First-principles data

compound & symmetry & case & theory & remark & maximum zone-center phonon frequency (no LO-TO splitting) [cm^-1] \\
\hline
CaMgZnAl & F-43m & at 3 GPa & PBEsol & without LO-TO splitting & 279 \\
Zr$_{2}$CoNi & #11 & under 12 GPa & PBEsol & without LO-TO splitting & 258 \\
A15 V$_{3}$Sb & #223 & - & SevenNet-0 (machine-learned potential) & without LO-TO splitting & 212 \\
double perovskite strontium aluminum tantalate & - & - & GAM & without LO-TO splitting & 808 \\
Cu$_{2}$SbNS$_{8}$ & #5 & - & r2SCAN+D3(BJ) & without LO-TO splitting & 680 \\
Hf$_{2}$TiC$_{3}$ & #139 & - & r2SCAN & without LO-TO splitting & 712 \\
TiNb$_{2}$Al$_{9}$ & #69 & under 7.5 GPa & r2SCAN & without LO-TO splitting & 417 \\
tungsten monosulfide & #109 & using the NbS cell parameters & r2SCAN & without LO-TO splitting & 361 \\
TaPtCu$_{4}$ & #216 & - & SevenNet-l3i5 (machine-learned potential) & without LO-TO splitting & 350 \\
Al2SiS & I-42d & - & PBEsol & without LO-TO splitting & 465 \\
La$_{3}$SbBi$_{2}$ & #164 & - & LDA & without LO-TO splitting & 148 \\
CaY$_{2}$SnN & #123 & - & PBEsol & without LO-TO splitting & 396 \\